{"compound": "CsSbSe₂", "space_group": "P2₁/c, No. 14", "system": "gap: HSE06, wavelength: 589, thickness: 500", "method": "r²SCAN+rVV10 with independent particles and HSE06's gap, where absorption reaches 1 per μm", "remark": "by direct transitions alone, 0.30 eV above the indirect gap", "photon energy at α = 1 × 10⁴ cm⁻¹ [eV]": 2.23}
{"compound": "Lu₂TiO₅", "space_group": "C2/m, No. 12", "system": "gap: HSE06, wavelength: 589, thickness: 500", "method": "r²SCAN with independent particles and HSE06's gap, where absorption reaches 1 per μm", "photon energy at α = 1 × 10⁴ cm⁻¹ [eV]": 4.87}
{"compound": "FeS₂O₆F₂", "space_group": "C2, No. 5", "system": "gap: HSE06, wavelength: 589, thickness: 500", "method": "r²SCAN+U with independent particles and HSE06's gap, where absorption reaches 1 per μm", "photon energy at α = 1 × 10⁴ cm⁻¹ [eV]": 5.81}
{"compound": "AcTeBr", "space_group": "Pnma", "system": "gap: HSE06, wavelength: 589, thickness: 500", "method": "r²SCAN+D4 with independent particles and HSE06's gap, where absorption reaches 1 per μm", "photon energy at α = 1 × 10⁴ cm⁻¹ [eV]": 2.56}